First-principles data

formula  space group  system  method  remark  largest spin moment on one atom [μB]
Al<sub>2</sub>GeSiO<sub>7</sub>  Cm  F substitutional on O (site 5 of 5), 7.14% F doping  HSE06@PBE  doubtful: differences from other cells or methods may come from unequal k-meshes, smearings or other settings  0.238
3C-SiC  F-43m  neutral C vacancy, 54-atom cell  PBE+D2  -  0.000
HfSiC<sub>2</sub>  R3m  Y substitutional on Hf, ε<sub>biaxial</sub> = +2.25%, strain plane (0001) in the ordered-cell basis, doping level 1/7  DFT-PBE  -  0.316
TiVO4  Cmmm  (100) surface, 12.8 Å film  DFT-HSE06  doubtful: differences from other cells or methods may come from unequal k-meshes, smearings or other settings  0.757